crystal & space group & case & functional & remark & result & observed \\
\hline
ordered BaMo$_{0.5}$W$_{0.5}$O$_{4}$ & I$\bar{4}$ & 1:1 superlattice & SevenNet-l3i5 (machine-learned potential) & - & V/N 17.6 Å³/atom & - \\
WBC & P2/m & 1:1 superlattice & vdW-DF3-opt1 & - & electronic DOS in a window of about ±0.4 eV centered on the Fermi energy 0.307 states/eV per atom & - \\
Ti6TeS & Amm2 & 1 + 1 superlattice & DFT-HSE06 & - & ΔH$_{f}$ -0.63 eV per atom & - \\
CrFeIr$_{2}$ & Pmm2 & - & MACE-MPA-0 (machine-learned potential) & - & bulk modulus 246 GPa & - \\
TaAlSi & Pmn2$_{1}$ & 2:2 superlattice & PET-OMat-S (machine-learned potential) & - & bulk modulus 148 GPa & - \\
FeIr$_{2}$Co & P4/mmm & - & DFT-HSE06 & doubtful: it includes the strain energy of another functional's geometry & ΔH$_{f}$ -0.03 eV per atom & - \\
Ni$_{3}$GaTe$_{2}$ & - & freestanding sheet, bilayer, 180° twist, Te on top of Ga & rMS-RPBEl & - & work function Φ 4.17 eV & - \\
Fe$_{3}$CoAl$_{2}$In$_{2}$ & P4mm & 2:2 superlattice & TM & - & net magnetic moment μ 0.58 μB/atom & - \\
ZrPt$_{2}$Ga & P6$_{3}$/mmc & - & PET-OMat-S (machine-learned potential) & - & V/N 17.6 Å³/atom & - \\
chalcopyrite CdSiAs$_{2}$ & - & - & DFT-HSE06 & - & ΔH$_{f}$ -0.21 eV per atom & formation enthalpy -74.5 kJ/mol, or -0.193 eV/atom \\
FeCoNi$_{2}$ & P4/mmm & - & MS1 & - & net magnetic moment μ 1.47 μB/atom & - \\
NiZn3 & I4/mmm & - & DFT-r2SCAN & - & cell parameter a 3.611 Å; lattice constant c 7.738 Å; ρ$_{calc}$ 8.387 g/cm^3; average distance from each atom to its closest neighbor 2.554 Å; mean interatomic distance between nickel and its 12 nearest neighbouring atoms 2.615 Å & - \\
VPdPt & Pmmn & 2:2 superlattice & DFT-r2SCAN & - & electronic DOS in a window of about ±0.4 eV centered on the Fermi energy 0.732 states/eV per atom; Voigt–Reuss–Hill shear modulus 99.66 GPa; Hill Young's modulus E$_{H}$ 262.5 GPa; Hill-averaged Poisson ratio 0.317; v$_{L}$ (polycrystal) 5.215 km/s; transverse sound velocity v$_{t}$ of the polycrystalline aggregate 2.699 km/s & - \\
ordered TiWS$_{2.5}$Se$_{1.5}$ & Cm & - & GAM & - & calculated bandgap 0.00 eV & - \\
Y$_{2}$Cr$_{2}$In & Cmmm & - & DFT-r2SCAN & - & electronic DOS in a window of about ±0.4 eV centered on the Fermi energy 0.943 states/eV per atom & - \\
Hf$_{2}$CoSb & P2$_{1}$/m & - & DFT-r2SCAN & - & electronic DOS in a window of about ±0.4 eV centered on the Fermi energy 0.587 states/eV per atom & - \\